Calculated properties

| formula | system | method | remark | lower bound on the base-10 logarithm of the uptake rate on W(110) relative to SiO<sub>2</sub> at 150 °C | lower bound on the base-10 logarithm of the uptake rate on W(110) relative to SiO<sub>2</sub> at 250 °C | lower bound on the base-10 logarithm of the uptake rate on W(110) relative to SiO<sub>2</sub> at 350 °C | orders of magnitude by which uptake on W(110) is faster than on SiO<sub>2</sub> at 150 °C, upper limit | orders of magnitude by which uptake on W(110) is faster than on SiO<sub>2</sub> at 250 °C, upper limit | orders of magnitude by which uptake on W(110) is faster than on SiO<sub>2</sub> at 350 °C, upper limit |
|---|---|---|---|---|---|---|---|---|---|
| bare tungsten(110) versus amorphous SiO<sub>2</sub>, OH coverage 4.1 nm⁻² | initial uptake of tricarbonyl(trimethylenemethane)ruthenium after the inhibitor butanal (100 Pa; a layer with a one-molecule gap in each cell wherever it stays), gas-phase precursor at a pressure of 10 Pa | transition-state theory on optB88-vdW//r2SCAN+rVV10 (no better than guessing on published processes) | r2SCAN+rVV10 missed its lab check on sticking probabilities; first steps on ideal surfaces, not a film's selectivity; one patch of a glass that a learned potential made; the limits are for a further step that takes 1 s or no time; the reference surface relaxed to a lower form; the slab has a lower form; this approach missed its lab check on selectivity; uptake on W(110) is rough | -5.7 | -4.6 | -3.5 | 0.0 | -2.3 | 0.4 |